Computed values

With r2SCAN meta-GGA, we obtain for Mg5ZnO6 (Cm) (remark: doubtful: it includes the strain energy of another functional's geometry) a formation energy of -2.7 eV per atom.